| formula | space group | method | remark | result |
|---|---|---|---|---|
| Hf4InGaC2 | P-6m2 | r²SCAN | - | indium electric field gradient (Vzz) -25.7 ×10²¹ V/m²; In-site field-gradient asymmetry parameter 0.00; magnitude of CQ(In) 479 MHz; In NQR frequency ν_NQR (highest line) 79.9 MHz; gallium electric field gradient (Vzz) -17.1 ×10²¹ V/m²; Ga-site field-gradient asymmetry parameter 0.00 |
| Ni4PdCu4 | I4/mmm | r²SCAN | - | atomic volume 11.4 Å^3/atom |
| RuIr6Ga | P4/mmm | r²SCAN | - | shortest Ir–Ir bond length 2.68 angstrom; first-neighbor distance r(Ru–Ir) 2.68 angstrom; first-neighbor distance r(Ir–Ga) 2.71 angstrom |
| Cs2AgCl7 | I4/mmm | r2SCAN+rVV10 | - | ΔEf -1.25 eV/atom |
| IrCl6F2 | P2_1/c | r2SCAN+rVV10 shifted to the HSE06 gap | - | refractive index n (λ → ∞) 2.38; ε∞ 5.66; 589 nm refractive index 2.49; birefringence in the long-wavelength limit 1.117; refractive-index anisotropy at 589 nm 1.221; photon energy hν at the 1 per micron onset of direct absorption 1.72 eV |
| CuAg4In | P4/mmm | r²SCAN | - | atomic volume 17.2 Å^3/atom |
| La3Pd7Cu2 | R-3m | r²SCAN | - | 5d-projected electron count per La site in the occupied bands 2.1; La 5d-band center vs. EF (occupied states) -2.88 eV; 4f-projected electron count per La site in the occupied bands 0.2; La 4f-band center vs. EF (occupied states) -2.43 eV; 4d-projected electron count per Pd site in the occupied bands 9.3; Pd 4d-band center vs. EF (occupied states) -3.17 eV |
| MnIr4CuGa2 | P4/mmm | r²SCAN | - | ΔEf -0.35 eV/atom |
| Mg3TiPd4 | P4/mmm | r²SCAN | - | real part of the dielectric function at 633 nm -7.9; dielectric loss factor ε″ at 633 nm wavelength 13 |
| TaRhPt4 | C2/m | r²SCAN | - | L* value 81; CIELAB a* 1; b* coordinate in CIELAB colour space 0.00; chroma (C*ab) 1 |
| K2ReO4 | C2/m | r²SCAN | - | atomic volume 18.2 Å^3/atom |
| NpSi | Pnma | r²SCAN | - | unscreened Drude plasma energy 2.77 eV; minimum unscreened plasma energy over polarizations 2.42 eV; lowest plasmon excitation energy 14.84 eV; solar energy absorption of an opaque layer 52 %; visible light transmission (VLT) through a 10 nm film 28 %; hyperbolic window width 0.00 eV |
| Bi2In2Te5 | P-3m1 | r2SCAN+rVV10 | - | electronic DOS at the Fermi energy 0.46 per eV per atom |
| ZrNi4Ir | F-43m | r²SCAN | - | unsigned on-site spin magnetic moment (Ni, w/ SOC) 0.41 μB; unsigned on-site spin magnetic moment (Ir, w/ SOC) 0.28 μB; total spin magnetization with SOC 1.50 μB per formula unit |
| MgIrAsO6 | P-31c | r²SCAN | - | Néel point 262 K; magnetic transition temperature (MFA) 453 K; paramagnetic Curie temperature θp 419 K; total magnon bandwidth W_mag 195 meV; maximum spin-wave velocity 11 km/s; lowest magnon velocity 3.0 km/s |
| SrTiSi3O9 | P-6c2 | r²SCAN | - | atomic volume 12.9 Å^3/atom |
| RbPmF4 | Pnma | HSE06 | 4f levels left out | calculated VBM–CBM gap 9.16 eV |
| InWO2 | C2/m | r²SCAN | - | average on-site plus induced spin moment μs per W 2.19 μB |
| LaScMg6 | P4/mmm | r²SCAN | - | bulk modulus B0 41 GPa |
| NaCoZnH6 | P312 | r²SCAN | - | Bader volume averaged over Na sites 9.6 Å³; Bader volume averaged over Co sites 11.0 Å³; Bader volume averaged over Zn sites 12.3 Å³; Bader volume averaged over H sites 8.1 Å³ |
| Cr2RhN | P-6m2 | r²SCAN | - | net magnetic moment μ 0.00 μB/atom |
| Mn4Ni15Ga | P4/mmm | r²SCAN | - | Drude plasma frequency 4.60 eV; root mean square (RMS) electron velocity on the Fermi surface 4.35 ×10⁵ m/s; interconnect figure of merit ρλ 12.0 ×10⁻¹⁶ Ω m²; minimum plasma frequency 4.21 eV; maximum plasma frequency 4.78 eV; electrical resistivity times electron mean free path (ρ·λ) for transport along the best axis 10.7 ×10⁻¹⁶ Ω m² |
| lithiophorite (LiMn3Al2O6(OH)6) | - | r2SCAN+U+rVV10 | - | 1s-projected electron count per H site in the occupied bands 0.3; H 1s-band center vs. VBM (occupied states) -6.97 eV |
| FeNi9Ga2 | P4/mmm | r²SCAN | - | 4p-projected electron count per Ga site in the occupied bands 2.6; Ga 4p-band center vs. EF (occupied states) -4.38 eV |
| LaMgAuZn2 | Imm2 | r²SCAN | - | La 5d partial density of states at the Fermi level per eV per La atom 1.13; La 4f partial density of states at the Fermi level per eV per La atom 0.13; Au 5d partial density of states at the Fermi level per eV per Au atom 0.065; Zn 3d partial density of states at the Fermi level per eV per Zn atom 0.007 |
| Nb2FeRuAs2 | Pm | r²SCAN | - | elastic constant C11 314 GPa; elastic constant C12 143 GPa; elastic constant C13 139 GPa; elastic constant C22 309 GPa; elastic constant C23 139 GPa; elastic constant C33 320 GPa |
| Ta2Pt9Al | P4/mmm | r²SCAN | - | Im ε_inter at ħω = 0.5 eV 26; Im ε_inter at ħω = 0.75 eV 20; Im ε_inter at ħω = 1 eV 32; Im ε_inter at ħω = 1.25 eV 37; Im ε_inter at ħω = 1.5 eV 29; Im ε_inter at ħω = 2 eV 29 |
| Zr2Rh | I4/mmm | r²SCAN | - | elastic constant C11 214 GPa; elastic constant C12 118 GPa; elastic constant C13 106 GPa; elastic constant C33 187 GPa; elastic constant C44 62.1 GPa; elastic constant C66 54.1 GPa |
| YCuMgTe3 | P2_1/m | r2SCAN+rVV10 | - | electron mass 2° off the a-axis 0.23 m_e; effective mass of electrons along the crystallographic b axis 0.25 m_e; me* at 2° from the ab-plane normal 2.2 m_e |
| Cr4ZnAlC2 | P-6m2 | r²SCAN | - | mean Bader effective charge QB of Cr 0.77 e; mean Bader effective charge QB of Zn -0.32 e; mean Bader effective charge QB of Al 0.31 e; mean Bader effective charge QB of C -1.53 e |
| La3IrGa3 | C2/m | r²SCAN | - | mean Bader effective charge QB of La 1.32 e; mean Bader effective charge QB of Ir -1.67 e; mean Bader effective charge QB of Ga -0.76 e |
| Cs2TlGdF6 | Fm-3m | r2SCAN shifted to the HSE06 gap | - | photon energy hν at the 10 per micron onset of direct absorption 6.45 eV; direct-transition absorption coefficient α(589 nm) 0.00 per μm; limiting efficiency of a 0.5-micrometre-thick solar cell based on the direct absorption spectrum 0.0 % |